Computed values

An In atom (bonded to 5 O; 3.52 Å from the defect) at an O vacancy (charge 0; the missing O was bonded to 2 In and 1 Ga; nearest metals In at 1.5 Å, Ga at 1.9 Å, Zn at 3.0 Å, In at 3.1 Å and Ga at 3.4 Å) in underdense amorphous InGaZnO$_{4}$ of density 4.75 g/cm³ was studied in LAK on r²SCAN geometries (remark: such values missed their lab check, which had only other elements; a learned potential made the glass; includes a lasting rearrangement of the glass), where its nuclear quadrupole interaction constant C_Q(¹¹⁵In) equals -256 MHz.
Within r²SCAN+rVV10, a vacuum-separated HfO$_{2}$ (001) slab containing 8 cation planes and constructed from the tetragonal structure (space group P42/nmc) (each surface loses 2 O per 25 Å² cell and gains 2 F per O lost, hkl referred to a 3.6 × 3.6 × 5.2 Å cell) (remark: not checked against measurements; the film left that phase as it relaxed, and what it became depends on the search) is found to have a CN_eff (cation layer 1 from the surface, two-face average) of 7.7, a CN_eff (cation layer 2 from the surface, two-face average) of 6.75, a CN_eff (cation layer 3 from the surface, two-face average) of 7.3 and a CN_eff (cation layer 4 from the surface, two-face average) of 7.1.
Al(NMe2)3 adsorbed on amorphous SiO2 with 4.1 OH per nm² (coverage 0.69 per nm², reacted: AlC6H20N3 (with H2 from the surface, on O)) was studied in HSE06-D3//r²SCAN+rVV10 (remark: the same calculation in r2SCAN+rVV10 missed its lab check; one small patch, and a learned potential made the glass; counts from the monomer, though the vapour can be largely dimers; the surface is metastable, as it has a lower form; other products may be lower), where its adsorption energy with surface reaction, referenced to the gas-phase molecule (exothermic negative) equals -3.67 eV.
RuO4 adsorbed on a full inhibitor layer of 1,3-dimethylimidazol-2-ylidene (bound by IMe → C5H7N2* + ½ H2; 3.8 per nm²), less one molecule per cell, on Ru(0001) (clean surface) (at a gas pressure of 10 Pa, in a 1.57 nm² simulation cell) was studied in transition-state theory on r²SCAN+rVV10 (remark: not checked against measurements; with estimated vibrations), where its log10 of the fractional coverage of physisorbed or chemisorbed intact molecules in equilibrium with the gas at 250 °C, not counting reactions equals 0.0.
the ligand-dissociation step Mo(cyclo[CCHCHCHCHCH])* ⟶ Mo* + cyclo[CCHCHCHCHCH]* at the Mo(110) surface was studied in RPBE//rev-vdW-DF2 (remark: this method puts whole depositions too far uphill), where its reaction energy at infinite separation of the adsorbed species equals 0.48 eV.
Within transition-state theory on HSE06-D3(BJ)//r²SCAN+rVV10, the reaction Mo(MeCp)(CO)2(NO) → MoC8H7NO3* (in which the surface's Si-Si bond parts; Mo(MeCp)(CO)2(NO) = dicarbonyl(methylcyclopentadienyl)(nitrosyl)molybdenum) on Si(100)-(2×1), with one H on each dimer atom (1.18 nm² cell, gas at 10 Pa) (remark: r2SCAN+rVV10 missed its lab check on sticking probabilities; a higher saddle may lie on the way; with estimated vibrations) is found to have a log10 of the first-order rate constant for reaction of the adsorbed species, in s⁻¹, at 250 °C of -13.2.
the gas-phase reaction Al(N(CH3)2)2I → Al(N(CH3)2)2 + I was studied in ωB97M-V//PBE0-D3(BJ) (remark: not checked against measurements), where its molar reaction enthalpy at 298 K equals 361.6 kJ mol⁻¹.